DFT results

Compound & Space group & Case & Functional & Remark & Result & experiment \\
\hline
TiSi$_3$O$_8$ & C2/m & ε$_{biax}$ = +2.25% in the (010) plane & DFT-LDA & doubtful & electron effective mass m* 2.10 m₀ & - \\
AgInCuSn & Pm & at 0.5 GPa & GGA-PBE & - & longest center-to-vertex distance in the Sn coordination polyhedron 3.319 Å; ΔV/V$_0$ -0.855 % & - \\
Ba$_2$BiNbO$_6$ & P4/mmm & - & GGA-PBEsol & - & E$_{form}$ -2.43 eV atom⁻¹ & - \\
CdI2-type SnSe$_2$ & - & ε$_{biax}$ = -0.5% in the (0001) plane & HSE06@PBE & - & computed bandgap 0.94 eV & SnSe2 (P-3m1): band gap = 1.0 eV (n-type) \\
B2 TiRu & - & - & r²SCAN & - & average DOS within approximately ±0.2 eV of the Fermi level 0.237 states/eV per atom; mean magnitude of the group velocity on the Fermi surface 6.662 10⁵ m/s; Drude plasma energy ħω_p averaged over directions 4.658 eV; directionally averaged resistivity–mean free path product 16.88 10⁻¹⁶ Ω m² & - \\
Ga$_3$AsP$_2$O$_{12}$ & C2 & (001) in-plane biaxial strain of +1.6%, no out-of-plane cell relaxation & HSE06@PBE & - & computed smallest valence-to-conduction band gap at the same k-point 5.866 eV & - \\
ZrSi3C2Ge2 & P3m1 & - & GFN1-xTB (tight binding) & - & cell volume per atom 17.5 Å3/atom & - \\
MnFeNi$_6$ & P4/mmm & under uniaxial strain of +2.4% in the [001] direction & MEAM (force field) & - & strain energy E$_s$ 2.810 meV/atom; uniaxial stress σ (positive in tension) 3.365 GPa & - \\